Computed values

## MgLaPt (No. 129), Mg-site Cd (Cd_Mg), 1/8 substitution
TM results
D(E) averaged from about 0.4 eV below to about 0.4 eV above EF: 0.675 states/eV per atom

## ZrCuGe2 (No. 129), Ge-site Si (Si_Ge) (4-fold site), 1/16 substitution
LDA results
D(E) averaged from about 0.4 eV below to about 0.4 eV above EF: 0.387 states/eV per atom

## Co6Ga2Al4ZnIn (No. 12)
PBEsol results
D(E) averaged from about 0.4 eV below to about 0.4 eV above EF: 0.547 states/eV per atom
spin polarisation of the electronic states near the Fermi level: 5.63 %
largest on-site spin moment: 0.274 Bohr magnetons
energy relative to the composition-weighted average of Co3GaAl2In and Co3GaAl2Zn in their C2/m forms: 2.401 meV atom⁻¹

## Au10Zn2Bi (No. 2), Zn-site Ga (Ga_Zn) (site 1 of 2), 1/4 substitution
mBEEF results
D(E) averaged from about 0.4 eV below to about 0.4 eV above EF: 0.325 states/eV per atom

## CoCu2Al2 (No. 107), Co-site Ni (Ni_Co), 1/5 substitution
HSE06 results
D(E) averaged from about 0.4 eV below to about 0.4 eV above EF: 0.236 states/eV per atom
spin polarisation of the electronic states near the Fermi level: -19.46 %
total spin moment per cell: 5.63 Bohr magnetons
largest on-site spin moment: 1.587 Bohr magnetons

## Hf2V3Pt (R-3m), neutral Pt-on-Hf antisite, 24-atom cell
HSE06 results
D(E) averaged from about 0.4 eV below to about 0.4 eV above EF: 0.754 states/eV per atom

## HfNi6Sn (No. 123), Sn-site Ga (Ga_Sn), 1/4 substitution
HSE06 results
remark: doubtful: the average over energy may be far from the value at the Fermi level itself, and can even change the other way
D(E) averaged from about 0.4 eV below to about 0.4 eV above EF: 0.257 states/eV per atom

## Mg6ZnGa (No. 139)
r²SCAN results
remark: doubtful
D(E) averaged from about 0.4 eV below to about 0.4 eV above EF: 0.349 states/eV per atom

## Ta2W2Mo3P7 (No. 156), neutral Ta self-interstitial (Ta_i), 56-atom supercell
r²SCAN results
D(E) averaged from about 0.4 eV below to about 0.4 eV above EF: 0.380 states/eV per atom

## CaPt4P2 (P42/mnm), neutral Ca-on-Pt antisite, 28-atom cell
v2-sregTM results
D(E) averaged from about 0.4 eV below to about 0.4 eV above EF: 0.425 states/eV per atom

## In6P2As3Sb (No. 156), P-site Sn (Sn_P) (site 1 of 2), 1/6 substitution
LDA results
D(E) averaged from about 0.4 eV below to about 0.4 eV above EF: 0.485 states/eV per atom

## TaZn2Ga4 (No. 139), Ga-site Pb (Pb_Ga), 1/16 substitution
PBEsol results
D(E) averaged from about 0.4 eV below to about 0.4 eV above EF: 0.387 states/eV per atom